Simulation summary

When BaAuInGe₂ (I-4m2) is calculated with LAK, the average DOS within approximately ±0.2 eV of the Fermi level is 0.236 states/eV per atom. When HfZrRh₄ (F-43m) is calculated with LDA, the average DOS within approximately ±0.2 eV of the Fermi level is 0.994 states/eV per atom. When Ti₂CuB₂ (Cmmm) is calculated with HSE06, the average DOS within approximately ±0.2 eV of the Fermi level is 0.279 states/eV per atom. We ran PBEsol+SOC on HfRh2Ni (P4/mmm) and found that its average DOS within approximately ±0.2 eV of the Fermi level is 1.041 states/eV per atom. When Cd₂SSe (I4₁/amd) (external pressure of 2 GPa) is calculated with PBEsol, the average DOS within approximately ±0.2 eV of the Fermi level is 0.196 states/eV per atom. We ran PBEsol on Au₃Ag₄ (Immm) (uniaxial strain ∥ [010]: +1.2%) and found that its average DOS within approximately ±0.2 eV of the Fermi level is 0.240 states/eV per atom, its strain energy is 0.474 meV/atom and its axial stress under uniaxial loading (tensile positive) is 0.782 GPa. We ran rev-vdW-DF2 on AuPbBi (F-43m) (same cell size and shape as AuSnBi) and found that its average DOS within approximately ±0.2 eV of the Fermi level is 0.384 states/eV per atom and its mean carrier speed at the Fermi energy is 8.470 10⁵ m/s. When Hf₄NiCu (P4/mmm) is calculated with PBEsol, the average DOS within approximately ±0.2 eV of the Fermi level is 0.621 states/eV per atom, the arithmetic mean of the Voigt and Reuss shear moduli is 60.74 GPa, the Hill Young's modulus EH is 158.7 GPa, the elastic modulus C11 is 231.8 GPa, the elastic modulus C12 is 75.81 GPa and the elastic modulus C13 is 109.1 GPa. We ran mBEEF on Zn₂GaAl (C2/m) (external pressure of 16 GPa) and found that its average DOS within approximately ±0.2 eV of the Fermi level is 0.269 states/eV per atom and its mean carrier speed at the Fermi energy is 14.30 10⁵ m/s. We ran r2SCAN on Zr2S (P63/mmc) and found that its average DOS within approximately ±0.2 eV of the Fermi level is 0.385 states/eV per atom, its arithmetic mean of the Voigt and Reuss shear moduli is 67.70 GPa, its Hill Young's modulus EH is 172.1 GPa, its elastic modulus C11 is 189.0 GPa, its elastic modulus C12 is 86.00 GPa and its elastic modulus C13 is 79.39 GPa. When Zr₄InAl (P-6m2) is calculated with WC, the average DOS within approximately ±0.2 eV of the Fermi level is 1.009 states/eV per atom. When Pt₂CuAl (P4mm) is calculated with HSE03, the average DOS within approximately ±0.2 eV of the Fermi level is 0.281 states/eV per atom and the mean carrier speed at the Fermi energy is 6.200 10⁵ m/s.